At the MACE-MPA-0 (machine-learned potential) level, Au2CuAg5 (space group I4/mmm, No. 139) shows a Voigt–Reuss–Hill shear modulus of 29.00 GPa, an isotropic Young's modulus in the Voigt–Reuss–Hill (VRH) scheme of 79.11 GPa, a highest Γ-point phonon frequency of the simulation cell of 164.9 cm^-1, an enthalpy of mixing ΔH_mix from the Pm-3m end members AuCu3 and AuAg3 of 36.85 meV/atom, a VRH Poisson's ratio of 0.364 and a polycrystalline P-wave velocity of 3.369 km/s.